We ran r2SCAN meta-GGA on MoNiAl2 [Fm-3m] (+3% biaxial strain in the (001) plane, other dimensions held) (remark: without LO-TO splitting) and found that its highest-frequency Γ mode without LO–TO splitting is 304 cm⁻¹.